- a C vacancy near the interface of SiO2 on the polar faces of 4H-SiC, 3.1 Å into the 4H-SiC from interface 2, the C face, (000-1), of 4H-SiC against SiO2, at a site bonded to 4 Si: HSE06 (remark: one site in one model) net spin moment (charge state -1) 1 μB, shortest distance across the vacancy, Si-Si (charge state -1) 2.79 Å, largest Hirshfeld spin of one atom, on Si (charge state -1) 0.26 μB
- regular Si-Si bond with added 2 H near the interface of Si4O5N2 on Si(001), 1.0 angstroms inside the silicon from interface 1: HSE06 (remark: one site in one model) net spin moment (charge state +2) 0.00 μB
- a regular O atom (as a self-trapping site) near the interface of amorphous HfO2 on amorphous SiO2, 0.3 Å into the amorphous HfO2 from interface 1, at a site bonded to 1 Hf + 1 Si: HSE06 (remark: one site in one model) net spin moment (charge state 0) 0.00 μB
- extra O atom at an interstitial site near the SiO2/Si3N4 interface, on the a-SiO2 side, 1.9 Å from interface 1, bonds to Si: 2 at charge +2, 2 at charge -2: HSE06 (remark: one site in one model; the defect moves or rebonds away from this site) net spin moment (charge state +2) 0.00 μB, length of the O atom's shortest bond, to Si (charge state +2) 1.591 Å, intrinsic atomic orbital (IAO) charge of the O atom (charge state +2) -0.91 e